DFT results

| formula | case | functional | remark | segregation energy relative to the film midplane, with E_seg < 0 meaning segregation is favourable [eV per Ta] |
|---|---|---|---|---|
| freestanding (001)-oriented monoclinic ZrO₂ (P21/c) thin film with a thickness of 6 cation layers | 2×1 surface cell, unpassivated surfaces, 1 Ta_Zr and 1 N_O co-doping per 54 Å² supercell, dopants in the next-to-outermost cation layer | one-shot HSE06 on r2SCAN+rVV10 orbitals and geometries | the same calculation in r2SCAN+rVV10 missed its lab check | -0.254 |
| a free-standing (-111) film of 6 cation layers cut from monoclinic (P21/c) Hf0.5Zr0.5O2 | Hf and Zr in alternate planes, bare, doped with 1 Ta for Hf and 1 N for O per 44 Å² cell, dopants in the second cation layer | one-shot HSE06 on r2SCAN+rVV10 orbitals and geometries | the same calculation in r2SCAN+rVV10 missed its lab check | -0.199 |